r2SCAN meta-GGA gives interstitial Re in amorphous Ta39Al14N47 (relaxed from the largest voids, mean over sites) (remark: a learned potential made the glass) a net Bader charge on Re at the saddle point of the lowest-barrier jump of -0.22 e, a V_Bader(Re) at the lowest-barrier saddle point of 19.2 Å³, a magnetic moment of Re at the saddle point of the lowest-barrier hop of 0.2 Bohr magnetons and a NN distance of Re (saddle point, lowest-barrier hop) of 2.06 Å. r2SCAN meta-GGA gives vacancy-mediated migration of rhenium in TiB2 in P6/mmm (on Ti's site, paired with a vacancy of Ti) a QTAIM charge of Re in the ground-state configuration of 0.65 e, a magnetic moment of the rhenium atom in the minimum-energy configuration of 0 Bohr magnetons, a defect relaxation volume in the ground state of -3.5 Å³, a minimum Re-B distance in the ground state of 2.35 Å and a minimum Re-Ti distance in the ground state of 3.01 Å.